Calculated properties

[PBEsol] Sr2TeSeV4O16 (No. 12), +1.5% uniaxial strain along [100]: electron band mass = 1.14 m_0
[HSE06] SrPbF6 (No. 148): electron band mass = 0.91 m_0
[vdW-DF3-opt1] ScWN3 (No. 161): electron band mass = 0.58 m_0
[r2SCAN] Ba5Hf4O13 (I4/mmm): electron band mass = 0.51 m_0
[rSCAN] Ba2BiTaO6 (Pmm2), -2% uniaxial strain along [010] (remark: doubtful): electron band mass = 1.13 m_0
[LDA] CaSnC2O6 (No. 148), +1.5% biaxial strain in the (0001) plane: electron band mass = 1.10 m_0
[HSE06] C13H11Br2N2Sb (No. 8) (remark: doubtful): electron band mass = 3.20 m_0
[AM05] Hg3HfSe2Br6 (No. 14), +3.38% shear strain between [100] and [010]: electron band mass = 0.48 m_0
[r2SCAN] ordered BeZnS0.5Te1.5 (No. 160): electron band mass = 0.22 m_0
[r2SCAN] ordered AuGaTe0.25Se1.75 (No. 6): electron band mass = 0.46 m_0
[rSCAN] MgGa2GeO6 (No. 146), on the lattice of MgGa2SnO6: electron band mass = 0.26 m_0
[HSE06] Li3VO4 (No. 13), on the lattice of Li3NbO4: electron band mass = 3.15 m_0
[PBEsol] NaLiHfTeO6 (No. 146): electron band mass = 0.60 m_0
[PBEsol] MgHgCdS3 (No. 156): electron band mass = 0.11 m_0
[r²SCAN+D3(BJ)] AgC4N3 (Ima2), +0.8% biaxial strain in the (010) plane (remark: doubtful): electron band mass = 3.51 m_0
[r²SCAN+D3(BJ)] C5FeO5 (No. 15), +1.2% biaxial strain in the (100) plane: electron band mass = 4.00 m_0